crystal, symmetry, case, functional, remark, volume per atom [Å³/atom]
ordered Hg3P0.5As1.5, #166, -, DFT-PBEsol, doubtful, 25.8
ordered Hf0.5Zr0.5O2, #65, -, DFT-PBEsol, -, 12.5
LuMn2AlAs, #107, -, SevenNet-0 (machine-learned potential), -, 16.2
ordered Ga0.25Al0.75N, #156, -1.5% biaxial strain in the (0001) plane, MACE-MPA-0 (machine-learned potential), -, 10.7